Calculated properties

r2SCAN+rVV10 run on a bilayer of SnSSe (S-Sn-Se from the bottom) on SnSe2 in AbC CbA stacking, sites lettered from the bottom, anions in capitals, strained to a common lattice (remark: not checked against measurements) finished: energy relative to AbC AcB stacking = 83.00 meV per unit cell, interlayer spacing between the facing atomic planes = 3.841 Å, electrostatic potential step (vacuum above minus below) = 319.5 mV